[DFT-PBEsol] ScRhPt2 [P4/mmm], neutral Pt vacancy, 32-atom cell, from the pure elements: defect formation energy = 2.68 eV
[DFT (r2SCAN)] La2PtAu3Al4 [P-4m2], neutral lanthanum vacancy, 30-site supercell, all Δμ = 0 relative to the elemental phases: defect formation energy = 4.17 eV
[DFT (r2SCAN)] BaAl2Sn2 [P4/nmm], neutral antisite tin on the aluminum sublattice (4-fold site), 30-site supercell, all Δμ = 0 relative to the elemental phases: defect formation energy = 0.07 eV
[r2SCAN+D3(BJ)] In6NP5 [Pmm2], neutral phosphorus vacancy (site 3 of 3), 24-site supercell, all Δμ = 0 relative to the elemental phases: defect formation energy = 2.56 eV
[hybrid DFT (HSE06)] Ba2ScPbO6 [Fm-3m], neutral barium vacancy, 30-site supercell, all Δμ = 0 relative to the elemental phases (remark: doubtful: it includes the strain energy of another functional's geometry): defect formation energy = 11.18 eV
[r2SCAN+rVV10] In4GaAl2N7 [Cm], neutral antisite gallium on the indium sublattice (site 3 of 4), 28-site supercell, all Δμ = 0 relative to the elemental phases: defect formation energy = -1.04 eV
[DFT-PBEsol] Bi3PS3 [P21/m], neutral phosphorus vacancy, 28-site supercell, all Δμ = 0 relative to the elemental phases: defect formation energy = 1.11 eV
[DFT (r2SCAN)] Sc8Ta [I4/mmm], neutral H interstitial, 27-atom cell, Ta-rich: defect formation energy = -0.83 eV
[hybrid DFT (HSE06)] Ca5Sn2Sb [I4/mcm], neutral nitrogen at an interstitial site, 32-site supercell, all Δμ = 0 relative to the elemental phases (remark: doubtful: it includes the strain energy of another functional's geometry): defect formation energy = -1.20 eV
[hybrid DFT (HSE06)] BaFeRhP2 [I-4m2], neutral barium vacancy, 25-site supercell, all Δμ = 0 relative to the elemental phases (remark: doubtful: it includes the strain energy of another functional's geometry): defect formation energy = 2.58 eV
[DFT-PBEsol] TiAu2Sn [P4/mmm], neutral tin vacancy, 32-site supercell, all Δμ = 0 relative to the elemental phases: defect formation energy = 2.12 eV
[DFT-PBEsol] Y2InSn2 [P4/mbm], neutral antisite yttrium on the indium sublattice, 30-site supercell, all Δμ = 0 relative to the elemental phases (remark: doubtful: a reported test of magnetic order or of stability may not show what is said of it): defect formation energy = -1.21 eV
[r2SCAN+D3(BJ)] Mo4S5Se3 [P3m1], neutral molybdenum vacancy (site 4 of 4), 36-site supercell, all Δμ = 0 relative to the elemental phases: defect formation energy = 6.00 eV
[DFT-PBEsol] LaScPd6 [P4/mmm], neutral lanthanum vacancy, 32-site supercell, all Δμ = 0 relative to the elemental phases: defect formation energy = 5.05 eV
[MACE-MPA-0 (machine-learned potential)] Ni2Cu7 [P-62m], neutral antisite copper on the nickel sublattice, supercell of 27 atoms, under nickel-rich conditions: defect formation energy = -0.17 eV
[DFT (r2SCAN)] Rb3PoH [R-3m], neutral hydrogen vacancy, 35-site supercell, all Δμ = 0 relative to the elemental phases: defect formation energy = 1.15 eV
[MACE-MPA-0 (machine-learned potential)] SrPdZnGa2 [I-4m2], neutral antisite zinc on the palladium sublattice, 25-site supercell, all Δμ = 0 relative to the elemental phases: defect formation energy = 0.81 eV
[PET-OMat-S (machine-learned potential)] Sr2As [I4/mmm], neutral strontium vacancy (9-fold site), supercell of 30 atoms, under arsenic-rich conditions: defect formation energy = -0.29 eV
[r2SCAN+rVV10] Sr2Pd4Zn3Al [P-4m2], neutral palladium vacancy (site 1 of 3), 30-site supercell, all Δμ = 0 relative to the elemental phases: defect formation energy = 1.59 eV
[DFT (r2SCAN)] Hf2Nb4CN5 [P3m1], neutral niobium vacancy (site 4 of 4), 48-site supercell, all Δμ = 0 relative to the elemental phases: defect formation energy = 2.62 eV
[hybrid DFT (HSE06)] Pd12CuSn3 [P4/mmm], neutral Cu-on-Sn antisite (site 2 of 2), 32-atom cell, from the pure elements (remark: doubtful: it includes the strain energy of another functional's geometry): defect formation energy = 2.17 eV
[r2SCAN+D3(BJ)] AuSnSb [F-43m], neutral copper at an interstitial site, 24-site supercell, all Δμ = 0 relative to the elemental phases: defect formation energy = 1.05 eV
[DFT-PBEsol] Cd5Zn2Te7 [R3m], neutral native tellurium interstitial, 42-site supercell, all Δμ = 0 relative to the elemental phases: defect formation energy = 1.48 eV
[rVV10] In2Ga2Al3Sb7 [Imm2], neutral Sb-on-In antisite, 28-atom cell, from the pure elements (remark: doubtful: it includes the strain energy of another functional's geometry): defect formation energy = 1.41 eV